Calculated properties

Rb4OsO4 (I4/m)
functional: DFT-r2SCAN
net magnetization: 0.00 μ_B/atom

RbTlMn2Br6 (#15)
functional: r²SCAN+U+rVV10
net magnetization: 0.00 μ_B/atom

Zr2Au3 (#139)
functional: DFT-r2SCAN
net magnetization: 0.00 μ_B/atom

Rb3Ag2HP4O14 (P-1)
functional: DFT-r2SCAN
net magnetization: 0.00 μ_B/atom

K4Ni3O6 (P1)
functional: r²SCAN+U
net magnetization: 0.00 μ_B/atom

Sc3VO (P4/mmm)
functional: DFT-r2SCAN
net magnetization: 0.00 μ_B/atom

Ni9Pt2Sb (#123)
functional: DFT-r2SCAN
net magnetization: 0.48 μ_B/atom

Rb3Ag2ZnF9 (#164)
functional: DFT-r2SCAN
net magnetization: 0.00 μ_B/atom

MnCr2Se2S2 (#216)
functional: DFT-r2SCAN
net magnetization: 0.86 μ_B/atom
experiment: MnCr2Se2S2 (spinel, Fd-3m): saturation moment per atom = 0.369 μB (1.5 K, extrapolated to zero field, magnetization)

NiAu2(CN)8·8H2O (#2)
functional: r²SCAN+rVV10
net magnetization: 0.05 μ_B/atom

Ti2VPdN (P4/mmm)
functional: DFT-r2SCAN
net magnetization: 0.00 μ_B/atom

CuFe2Ti3(PO4)6 (#1)
functional: r²SCAN+U
net magnetization: 0.19 μ_B/atom